| formula | space group | theory | volume per atom [Å³ per atom] |
|---|---|---|---|
| tetragonal Sr8As5Br | I-4, No. 82 | r²SCAN+rVV10 | 30.2 |